First-principles data

According to r²SCAN+rVV10, without spin-orbit coupling, at 300 K, ZrSnSi2Se6 in P-31c has a density-of-states mass of the electrons of 6.47 mₑ and a density-of-states mass of the holes of 4.12 mₑ. According to PBEsol, Reuss's bound at 300 K, the Pd-Hg compound PdHg in P6$_{3}$/mmc has a Reuss bulk modulus at 300 K by PBEsol of 107.2 GPa. At the DFT-r2SCAN level, CsAgGe$_{2}$Cl$_{6}$(1 1 0) in Pa$\bar{3}$ shows a surface energy of 0.10 J/m². At the DFT-r2SCAN level, the (0001) surface of CaLa3Rh4O14 in R-3m shows a surface energy of 1.07 J/m². According to DFT-r2SCAN, InZr$_{3}$N$_{4}$ (indium zirconium nitride) in Pm$\bar{3}$m has a formation energy of -1.32 eV per atom. According to DFT-r2SCAN, Li$_{4}$Ti$_{3}$S$_{8}$ (lithium titanium sulfide) in R$\bar{3}$m has a bulk modulus of 54 GPa. At the r²SCAN+rVV10 level, the Pb-Bi compound Pb$_{4}$Bi$_{3}$ in I$\bar{4}$3d shows a bulk modulus of 48 GPa. According to rev-vdW-DF2, CdZnIn$_{4}$Sn$_{2}$As$_{8}$ in C2 has a magnetic moment of 0.00 μB per atom. According to DFT-r2SCAN, K$_{3}$TaNb$_{2}$B$_{6}$O$_{18}$ in Pc has a volume of 13.2 Å³ per atom. At the DFT-HSE06 level, Zn$_{2}$Pt$_{2}$SnO$_{8}$ (zinc platinum tin oxide) in Pnnm shows a calculated band gap of 3.42 eV. At the DFT-r2SCAN level, the (1 0 $\bar{1}$) face of Hg$_{3}$AlSn$_{2}$F$_{9}$ (mercury aluminum tin fluoride) in C2/m shows an ionization energy of 6.17 eV. At the DFT-PBEsol level, 3R-AgRhO$_{2}$ shows a density of 8.06 g/cm³ and an energy above competing phases of 94 meV/atom. According to DFT-r2SCAN, Rb$_{4}$Hf$_{4}$Ge$_{3}$O$_{16}$(0001) in R3m has a surface energy of 0.73 J/m². At the DFT-HSE06 level, Sr$_{6}$ZrO$_{8}$ (strontium zirconium oxide) in Fm$\bar{3}$m shows a lattice thermal conductivity in its best direction at 300 K by the Boltzmann equation in HSE06 of 4.46 W/(m K). At the RPBE level, the (01$\bar{1}$1) face of Pt-Ga-Al compound Pt$_{2}$Ga$_{2}$Al in P$\bar{3}$m1 shows an adsorption energy of H by RPBE of 0.18 eV. At the DFT-r2SCAN level, BaFe$_{2}$N$_{2}$ (barium iron nitride) in Pmmn shows a largest atomic moment of 2.82 μB, a magnetisation of 0.00 T, a size of the spin polarisation at Fermi level of 0.00 % and a lead of parallel spins over the best other order of -213.8 meV per magnetic atom.